At the HSE12s level, BeHgZnTe3 (Imm2) shows a computed lowest direct bandgap of 1.715 eV. According to DD-RSH-CAM, Rb2AcBiS4 (P2/m) (at a pressure of 6 GPa) has a computed lowest direct bandgap of 3.438 eV. At the GW (G0W0@PBEsol) level, lithium orthoniobate (Li3NbO4) (I4/mmm) (at a pressure of 1.5 GPa) shows a computed lowest direct bandgap of 2.860 eV. According to r2SCAN+D3(BJ), Ga2AlPAs2 (I-4m2) (+1.6% biaxial strain in the (001) plane, other dimensions held) has a computed lowest direct bandgap of 1.581 eV.